| compound | case | functional | remark | atomic s spin population ρ_s in the PAW sphere [electrons] | n_p↑ − n_p↓ within the atomic PAW sphere [electrons] |
|---|---|---|---|---|---|
| amorphous InGaZnO4 of low density (5.24 g/cm³) | O atom (neighbours Ga at 1.84 Å (which has 3 O), Zn at 1.97 Å (4 O), In at 2.07 Å (5 O); 2.83 Å from the defect) at an O vacancy (charge +1; the missing O was bonded to 1 In, 1 Ga and 1 Zn; nearest metals Ga at 1.6 Å, Zn at 2.4 Å, In at 3.3 Å, Zn at 3.3 Å and Zn at 3.4 Å) | HSE06 on r2SCAN geometries | a learned potential made the glass; this form is never the stable one in HSE06 | 0.006 | 0.060 |